Crystal	Symmetry	System	Functional	Length of the defect's shortest C-C bond [Å]	net μ_spin [μ_B]
C	Fd-3m	defect pair of a substitutional S atom and a C self-interstitial (S_C–C_i), C1 geometry, q = +2	r2SCAN	1.301	0